First-principles data

adsorbate-free In$_{0.5}$Ga$_{0.5}$As(110), etch step *AsH + HBr(g) → Br (on 1 In) + *AsH-H (HBr splitting its H-Br bond; once the site has reacted with 1 HBr), 1.46 nm² cell | r2SCAN+rVV10 (remark: the alloy is an ordered stand-in) | final-state length of the newly formed As–H bond 1.50 Å